Simulation summary

With r²SCAN on r²SCAN+rVV10 geometries, we obtain for an m-ZrO2 (-111) slab in vacuum (P21/c, 6 cation layers) (bare, doped with 1 Ti for Zr per 44 Å² cell, dopants in the second cation layer) (remark: not checked against measurements) a dopant formation energy with rutile TiO2 as source and monoclinic ZrO2 as sink of 0.394 eV per Ti and a change in vacuum-level discontinuity on dopant incorporation (surface near the dopants minus remote surface) of 0.03 eV.
With r²SCAN, we obtain for the 12 In atoms in amorphous In-Ga-Zn oxide (In:Ga:Zn = 1:3:2) (defect-free, quenched sample 3) (remark: such values missed their lab check, which had only other elements; a learned potential made the glass) an average magnitude of the ¹¹⁵In quadrupole coupling constant C_Q over all In atoms of 176 MHz, a mean abs(C_Q) of ¹¹⁵In (6 sites, In–O CN = 5) of 195 MHz and a mean abs(C_Q) of ¹¹⁵In (6 sites, In–O CN = 6) of 158 MHz.
With r²SCAN+rVV10, we obtain for the reaction Ta(NtBu)(NMe2)3 → Ta(NMe2)3* + NtBu* (Ta(NtBu)(NMe2)3 = (tert-butylimido)tris(dimethylamido)tantalum) on clean (110) surface of molybdenum (1.12 nm² supercell) (remark: this method missed its lab check on barriers; crowded by its periodic images) a barrier height measured from the adsorbed state of 0.81 eV and a ΔE‡ relative to the separated reactants of -3.31 eV.
With r²SCAN, we obtain for B at the coincidence boundary between Mo (001) and TiN (001) (interfacial solute density of one atom per 0.79 nm², 8:9 surface cells in coincidence at 45°, TiN side strained by -0.7% and -0.7%) (remark: not checked against measurements; an idealized interface, with no sites tried inside the TiN) an E_seg,min (from a bulk Mo interstitial site, negative if bound) of -2.96 eV.
Calculations on a surface Zn atom (bonded to 4 O; 1.3 Å below the adsorbate-free surface's top heavy atom; one of 4 alike) beside reacted InMe3 (split into C2H6In (on O) and CH3 (on Zn)) on hydroxylated wurtzite ZnO(0001) surface with 5.6 OH per nm² in bridge sites (θ = 0.92 nm⁻²) with r²SCAN ΔSCF on r²SCAN+rVV10 geometries (remark: its lab check passed, but had no case like this; the slab has an unscreened polarization field; the slab's own field lowers the top's lines by roughly 0.2 eV against the substrate's; other products may be lower) yield a Zn 2p3/2 CLS relative to the substrate component of 0.45 eV and an initial-state term of ΔEB(Zn 2p3/2) relative to the substrate line of 0.26 eV.
With CCSD(T)//ωB97X-D3(BJ), we obtain for the gas-phase dissociation CH2=CMeCOOMe → CH3OC(O)CCH2 + CH3 (parent molecule: methyl methacrylate) (remark: not checked against measurements) a bond dissociation energy at 0 K of 4.39 eV.
Calculations on H2S on a GaN(10-10) slab terminated by one NH2 per top Ga atom and one H per top N atom (associative (non-dissociative) adsorption at 1.01 nm⁻²) with rev-vdW-DF2//r²SCAN+rVV10 (remark: not checked against measurements) yield an adsorption energy, negative when adsorption is favourable of -0.35 eV.
With LAK, we obtain for Pd2Ga (Pnma) (r²SCAN geometry, b < a < c setting) a Sharvin conductance per unit area through the (001) plane of 0.649 ×10¹⁵ S/m², a Sharvin conductance per unit area through the (100) plane of 0.448 ×10¹⁵ S/m², a Sharvin conductance per unit area through the (010) plane of 0.620 ×10¹⁵ S/m², a Sharvin conductance per unit area through the (110) plane of 0.572 ×10¹⁵ S/m², a Sharvin conductance per unit area through the (101) plane of 0.524 ×10¹⁵ S/m² and a Sharvin conductance per unit area through the (011) plane of 0.658 ×10¹⁵ S/m².
Calculations on a free-standing (100) film of 6 cation layers cut from β (C2/m) Ga2O3 (indexed on a 12.2 × 3.0 × 5.8 Å cell, 2×1 cell, with 1 × (O replaced by 2 F) on each face per 35 Å² cell) with r²SCAN+rVV10 (remark: the same calculation in HSE06 missed its lab check; the k-mesh can miss a band edge) yield an ionisation potential from the bulk valence band maximum averaged over the two faces of 9.56 eV.
Calculations on gaseous W(tBu)Cl5⁻ (doublet, anion of: (tert-butyl)pentachlorotungsten) with ωB97X-D3(BJ) yield a distance from central W to ligand C of 2.188 angstrom, a minimum center–ligand bond length r(W–Cl) of 2.330 angstrom, a longest W–Cl distance from the central atom to a ligand of 2.380 angstrom, a minimum C-W-Cl angle of 79 °, a maximum bond angle θ(C-W-Cl) of 159 ° and a narrowest Cl–W–Cl angle of 80 °.
Calculations on a single Ru adatom on one layer of pseudomorphic Ta on W(110) with GGA-PBEsol (remark: not checked against measurements; the added element's arrangement is assumed) yield a minimum activation energy for surface diffusion by hopping of 0.742 eV.
Calculations on a bilayer of WSSe (Se-W-S from the bottom) on MoSe2 in AbA BcB stacking (sites lettered from the bottom, anions in capitals, strained to a common lattice) with r²SCAN+rVV10 (remark: not checked against measurements) yield a vacuum-aligned VBM at Γ (upper-side vacuum) of -5.857 eV, a VBM weight on layer 1 from the bottom of 14 %, a VBM weight on layer 2 from the bottom of 86 %, a conduction band minimum at 0.55 of the way along Γ–K relative to the top vacuum level of -4.586 eV, a proportion of the conduction-band-edge state localised in layer 1 from the bottom of 87 % and a proportion of the conduction-band-edge state localised in layer 2 from the bottom of 13 %.
Calculations on an In atom (bonded to 6 O; 2.75 Å from the defect) at interstitial H (charge +1; as a hydroxyl; nearest metals In at 2.3 Å, In at 2.6 Å, In at 2.7 Å, In at 2.7 Å and Ga at 3.0 Å) in amorphous In-Ga-Zn-O (In:Ga:Zn = 2:2:1) with r²SCAN (remark: not checked against measurements; a learned potential made the glass; includes a lasting rearrangement of the glass; without the cell's charged background, about 0.2 eV higher per unit of positive charge; with the core hole its sign may differ) yield an initial-state indium 1s core-electron binding energy minus its mean value in the film without defects of -0.32 eV and an initial-state In 1s core-level binding energy shift relative to the same atom in the defect-free structure of -0.13 eV.
With r²SCAN+rVV10, we obtain for the reaction Ru(tmm)(CO)3 → C7H5O3Ru* + H* (by C-H scission; Ru(tmm)(CO)3 = tricarbonyl(trimethylenemethane)ruthenium) at a full inhibitor layer of acetylacetone (enol) (bound by Hacac → C5H7O2* + ½ H2; 2.5 per nm²), less one molecule per cell, on clean (0001) surface of ruthenium (1.57 nm² supercell) a C–H distance of the forming or breaking bond in the activated complex of 1.61 angstrom, a H–Ru distance of the forming or breaking bond in the activated complex of 1.64 angstrom and a C–Ru distance of the forming or breaking bond in the activated complex of 2.08 angstrom.
With r²SCAN on r²SCAN+rVV10 geometries, we obtain for a Hf atom (in Br3Hf; bonded to 3 Br, and to Si of the surface) of the adsorbed product of the step Si-H* + HfBr4 → Si-HfBr3* + HBr on Si(100)-(2×1) with two H atoms per dimer, one at each end (θ = 0.85 nm⁻²) (remark: the product may have lower forms; less sure, as electrons probably drifted into a level that the hole pulls down) a net Bader charge of the core-ionized hafnium atom, core-hole charge included of 1.65 e and a Bader electrons gained by the adsorbate upon core-hole creation (overestimates the charge transfer) of 0.70.
Calculations on the band of the umbrella of SiH3 bonded to O (one mode per cell) at the reacting site after the step O-H* + SiH3(NSi2H6) → O-SiH3* + disilazane on hydroxylated alpha-Al2O3 (0001) carrying 15.3 × 10¹⁴ bridging OH/cm² (cell area 1.4 nm²) with rev-vdW-DF2 (remark: not checked against measurements; the product may have lower forms) yield an IR intensity per cell from the dynamic dipole normal to the surface of 91 km/mol.